At the PBEsol on r2SCAN+rVV10 geometries level, an isolated slab with 6 metal-atom layers built from bulk P21/c ZrO2 in the (001) orientation (unpassivated slab, 2×1 in-plane supercell, 2 In in place of Zr and 1 missing O per 54 Å², dopants in the second cation plane) (remark: the same calculation in r2SCAN+rVV10 missed its lab check; the doped film is only metastable with the dopants in the middle) shows a segregation energy from the film's middle (negative if favorable) of -0.238 eV per In.